Crystal  Symmetry  Case  Functional  Remark  E_form [eV]
Ga4Al3As7  C2  neutral As vacancy (site 4 of 4), 56-atom cell, from the pure elements  DFT-PBEsol  -  3.51
Sr₃RhIn₃Sn₂  P31m  neutral vacant Sr site, 27-atom simulation cell, with respect to the elemental phases  DFT-HSE06  doubtful: it includes the strain energy of another functional's geometry  3.06
GST-124 (GeSb₂Te₄)  Pbam  neutral Sb antisite on the Ge site, 28-atom simulation cell, with respect to the elemental phases  SCAN  doubtful: it includes the strain energy of another functional's geometry  0.20
In₅Bi₂Te  Fmm2  neutral vacant Te site, 32-atom simulation cell, with respect to the elemental phases  DFT-HSE06  doubtful: it includes the strain energy of another functional's geometry  1.59
RuPt₁₄Pd  P4/mmm  neutral vacant Pt site (site 1 of 5), 32-atom simulation cell, with respect to the elemental phases  GAM  doubtful: it includes the strain energy of another functional's geometry  0.76
CdZn₆O₇  Imm2  neutral vacant O site (site 2 of 4), 28-atom simulation cell, with respect to the elemental phases  vdW-DF2  doubtful: it includes the strain energy of another functional's geometry  3.91
K₇TaAs₄  Pmn2₁  neutral vacant As site (6-fold site), 24-atom simulation cell, with respect to the elemental phases  SevenNet-l3i5 (machine-learned potential)  -  2.50
MgPb₂Sn₂Se₅  Imm2  neutral vacant Se site (next to 4 Pb and 2 Sn), 30-atom simulation cell, with respect to the elemental phases  PET-MAD-S 1.6 (machine-learned potential)  -  2.51
PbVAsO6  P312  neutral V interstitial, 27-atom cell, from the pure elements  AM05  doubtful: it includes the strain energy of another functional's geometry  -1.54
Zr₁₀AlSnSb₄  C2  neutral Sb interstitial, 32-atom simulation cell, with respect to the elemental phases  r²SCAN+SOC  doubtful: it includes the strain energy of another functional's geometry  3.26
CuAl2Se4  P-42m  neutral Al vacancy, 28-atom cell, from the pure elements  AM05  doubtful: it includes the strain energy of another functional's geometry  2.93
ordered GeSe₀.₂₅Te₀.₇₅  Cm  neutral vacant Te site (site 1 of 3), 32-atom simulation cell, with respect to the elemental phases  DFT-HSE06  doubtful: it includes the strain energy of another functional's geometry  2.08
CaPtGa  P6̄m2  neutral vacant Pt site, 36-atom simulation cell, with respect to the elemental phases  DFT-r2SCAN  -  2.24
Pt4Ni3Ga  C2/m  neutral Ni vacancy (next to 4 Ni and 8 Pt), 32-atom cell, from the pure elements  DFT-HSE06  doubtful: it includes the strain energy of another functional's geometry  1.32
WSn₃S₄Se₄  R3m  neutral vacant Sn site, 48-atom simulation cell, with respect to the elemental phases  DFT-PBEsol  -  2.55
ordered In₀.₅Al₀.₅P₀.₅Sb₀.₅  Pmm2  neutral vacant In site (site 1 of 3), 24-atom simulation cell, with respect to the elemental phases  DFT-HSE06  doubtful: it includes the strain energy of another functional's geometry  1.94